{"formula": "orthorhombic MgPt5 intermetallic", "sg": "No. 65", "case": "ε_[100] = +1.5%, uniaxial", "xc": "PET-OMAD-S (machine-learned potential)", "softest optical mode frequency at q = 0 (negative if unstable) [1/cm]": 87.44}